Simulation summary

a-InGaZnO4 at a low density of 5.53 g/cm³, O atom (bonded to 2 Ga and 1 Zn at 1.84 to 2.02 Å), non-defective cell, melt-quench realization 7
functional: HSE06 on r2SCAN geometries
remark: such values missed their lab check; a learned potential made the glass
NQCC C_Q for ¹⁷O: 4.28 MHz